Computed values

HSE06 at r2SCAN's lattice predicts that substitutional lithium on the hafnium site in m-hafnium dioxide (charge state -1, C1 symmetry) has a mean distance from Li to 2 O neighbours (for the defect's Li) of 1.975 Å and a bond length O-O (at the defect) of 1.454 Å.